{"formula": "wurtzite GaN with Gd on 41.7% of the cation sites", "case": "stress-free, one quasi-random Ga28Gd20N48 cell, single domain", "xc": "HSE06 hybrid DFT", "remark": "not checked against measurements", "elastic stiffness C11 [GPa]": 204, "elastic stiffness C12 [GPa]": 109, "elastic stiffness C13 [GPa]": 111, "elastic stiffness C33 [GPa]": 196, "elastic stiffness C44 [GPa]": 54}
{"formula": "the reaction AlHI2* → AlI2* + H* on Al/Co-terminated CoAl(110)", "xc": "RPBE//rev-vdW-DF2", "remark": "an adsorbate has partly split; only an estimate, as no saddle converged", "activation barrier relative to the adsorbed reactant [eV]": 0.02}
{"formula": "hydroxylated wurtzite ZnO(0001) (5.6 bridging OH/nm²)", "case": "O atom (in ClMoO2; bonded to Mo, and to Zn of the surface) of the adsorbed product of the step O-H* + MoO2Cl2 → O-MoO2Cl* + HCl, coverage 0.92 × 10¹⁴ cm⁻²", "xc": "r2SCAN ΔSCF on r2SCAN+rVV10 geometries", "remark": "not checked against measurements; the slab has an unscreened polarization field; the product may have lower forms", "ΔBE_initial(O 1s) vs. O bonded to Mo in MoO2Cl2(g) [eV]": -3.31}
{"formula": "CsCl-type RhAl(110) with one adsorbed Ti atom per cell", "case": "100 Å² surface cell", "xc": "LAK + Boltzmann transport", "remark": "the same calculation in r2SCAN missed its lab check on pure metals; a wider cell would probably scatter more", "diffuse scattering fraction 1 - p (0 for specular scattering)": 0.353, "current-direction-averaged slope of film resistivity versus inverse thickness per surface, thick-film limit [μΩ cm nm]": 10.35, "thickness-normalized surface resistivity contribution, Δρ·t per surface, thick film, [001] current direction [μΩ cm nm]": 14.04, "thickness-normalized surface resistivity contribution, Δρ·t per surface, thick film, [1-10] current direction [μΩ cm nm]": 6.62, "effective diffuse-scattering area per defect [Å²]": 25.5, "defect contribution to resistivity times film thickness, relative to the clean surface and normalized to 1 defect/nm² [μΩ cm nm]": 7.46}
{"formula": "a-InGaZnO4 (cooling rate 3 K/ps)", "case": "O atom (bonded to 2 In and 1 Ga; 3.09 Å from the defect) at interstitial H (charge +1; as a hydroxyl; nearest metals Zn at 2.6 Å, Ga at 2.6 Å, Zn at 2.7 Å, In at 2.8 Å and In at 3.2 Å)", "xc": "r2SCAN meta-GGA", "remark": "such values missed their lab check; a learned potential made the glass; includes a lasting rearrangement of the glass", "¹⁷O C_Q [MHz]": 4.81, "electric-field-gradient (EFG) asymmetry η": 0.28}
{"formula": "bare TiN (100) substrate", "case": "O atom (in C5H9O2; bonded to C, and to Ti of the surface; one of 2 alike) of reacted tBuCOOH (split into C5H9O2 (on Ti) and H (on Ti)), coverage 0.86 × 10¹⁴ cm⁻²", "xc": "PBEsol ΔSCF on r2SCAN+rVV10 geometries", "remark": "its lab check passed, but had no case like this; other products may be lower", "BE(O 1s) relative to the Fermi edge with single-line experimental calibration [eV]": 531.96}
{"formula": "NH3 on Cu(111)", "case": "periodic surface cell of 0.9 square nanometres", "xc": "harmonic free energies on RPBE//rev-vdW-DF2", "remark": "rough, and ignores reactions", "steady coverage at thermodynamic equilibrium under 10 Pa NH3 at 200 °C [per nm²]": 0.0, "steady coverage at thermodynamic equilibrium under 10 Pa NH3 at 300 °C [per nm²]": 0.0, "steady coverage at thermodynamic equilibrium under 10 Pa NH3 at 400 °C [per nm²]": 0.0}
{"formula": "single nitrogen vacancy near the interface of fully strained Al0.25Ga0.75N on (0001)-oriented GaN", "case": "in Al0.25Ga0.75N, 1.0 Å from interface 1 (GaN (0001), Ga face, against Al0.25Ga0.75N), 4 Ga neighbours", "xc": "TASK", "remark": "one site in one model; one charge is only metastable; the same calculation in HSE06 missed its lab check", "thermodynamic charge-state transition energy (+2/+1) from the valence band top of GaN [eV]": -0.09}
{"formula": "gas-phase dissociative ionization e⁻ + ZrF4(NMe3) → ZrF4⁺ + NMe3 + 2 e⁻", "xc": "B2GP-PLYP-D3(BJ)//ωB97X-D3(BJ)", "remark": "not checked against measurements", "minimum energy thermochemically required for the reaction at 0 K [eV]": 15.28}
{"formula": "Ta impurity at the (10-13) symmetric tilt boundary with [1-210] tilt axis in hexagonal close-packed Ru", "case": "solute on the roomiest Ru site, 0.67 nm² of boundary per solute atom", "xc": "r2SCAN meta-GGA", "remark": "this method missed its lab check", "E_seg relative to a substitutional site in bulk Ru (negative if bound) [eV]": -0.58}
{"formula": "the gas-phase ion-pair formation e⁻ + SnEt2Cl → SnEt2⁺ + Cl⁻ + e⁻", "xc": "r2SCAN-D4//ωB97X-D3(BJ)", "remark": "not checked against measurements", "minimum energy thermochemically required for the reaction at 0 K [eV]": 6.92}
{"formula": "reaction CH3C(CH2)CH2* → tmm* + H* on Mo/N-terminated β-Mo2N(001)", "case": "tmm: trimethylenemethane", "xc": "harmonic transition-state theory on optB88-vdW//rev-vdW-DF2", "remark": "the same calculation in rev-vdW-DF2 missed its lab check on barriers; the program warned about an electronic state", "common logarithm of the rate constant of the back reaction in s⁻¹ per site, at 300 °C and unit coverages": 5.4}